DFT results

[DFT-r2SCAN] TiSn2Se6, Al substituting for Sn in a sheet, 1 in 6: work function = 6.15 eV
[optB88-vdW] (010)-oriented TiSi2-type titanium digermanide surface, 8.5 Å slab: work function = 4.63 eV
[PBE+D3(BJ)] GeSi5C2 (R3m), (11-20) surface, 4.9 Å film: work function = 4.93 eV
[vdW-DF-C09] ZrTi5N6 (C2/m), (100) surface, 6.4 Å film: work function = 3.08 eV
[DFT (LDA)] (100)-oriented CoFe3 surface (Pmma), 5.9 Å slab: work function = 4.92 eV
[DFT-PBEsol] TaSeTe (R3m), nanosheet, 3 ML (remark: doubtful): work function = 5.29 eV
[DFT (LDA)] (0001)-oriented Sn2Li5 surface (R-3m), 6.6 Å slab: work function = 2.74 eV
[DFT-PBEsol] (10-10)-oriented Sc2YN3 surface (P-3m1), 5.6 Å slab: work function = 3.76 eV
[DFT (LDA)] Hf3ZrN4 (C2/m), (010) surface, 4.8 Å film: work function = 3.41 eV
[DFT-r2SCAN] (311)-oriented fcc magnesium surface, 9.5 Å slab: work function = 3.73 eV; vs measured: Mg (phase not stated): work function = 3.66 eV (polycrystal or average over low-index faces)
[DFT-PBE] (110)-oriented L10 ZnPt surface (P4/mmm), 6.1 Å slab: work function = 4.69 eV
[DFT-PBE] (100)-oriented AgTi surface (P4/nmm), 4.3 Å slab: work function = 3.89 eV
[DFT-PBEsol] (11-20)-oriented hcp thallium surface, 8.6 Å slab: work function = 3.64 eV; vs measured: Tl (P63/mmc): work function = 3.84 eV (contact potential difference)
[DFT-PBE] (100)-oriented ThCr2Si2-type Ni2BaAs2 surface, 12.2 Å slab: work function = 3.60 eV
[DFT-PBEsol] 1T-titanium diselenide (P-3m1), nanosheet, 3 ML: work function = 5.41 eV
[DFT-PBEsol] (010)-oriented Ir2TiWO8 surface (Immm), 9.7 Å slab: work function = 5.51 eV
[DFT-PBE] (010)-oriented Ta2AsP surface (Imm2), 6.8 Å slab: work function = 4.72 eV
[DFT-r2SCAN] (110)-oriented Heusler Pd2LiGe surface (Fm-3m), 10.6 Å slab: work function = 4.17 eV
[RPBE] (0001)-oriented hexagonal-diamond germanium surface, H-terminated 13.4 Å slab: work function = 3.80 eV
[DFT-r2SCAN] (11-20)-oriented PtSrAs surface (P63/mmc), 8.6 Å slab: work function = 3.69 eV
[DFT-PBE] (0001)-oriented CdSc3 surface (P63/mmc), 15.6 Å slab: work function = 3.67 eV
[DFT-PBEsol] (100)-oriented Ag2BaAs2 surface (I4/mmm), 9.0 Å slab: work function = 3.48 eV
[DFT-PBEsol] MoGeSi (I4mm), (110) surface, 11.6 Å film: work function = 4.29 eV
[DFT-PBEsol] (001)-oriented Al3Ag surface (C2/m), 9.6 Å slab: work function = 4.15 eV